Calculated properties

When tetragonal NaIn2SbTe2 in No. 119 is calculated with r2SCAN, the calculated band gap is 0.7 eV. When trigonal LuIn2GaN4 in No. 156 is calculated with MS0, the hole mass (harmonic mean over directions) is 0.607 m_e.